DFT results

Task: estimate the r2SCAN+rVV10 result for Ni3Cd2Si (R-3m, #166).
Answer: average DOS within approximately ±0.2 eV of the Fermi level 0.382 states/eV per atom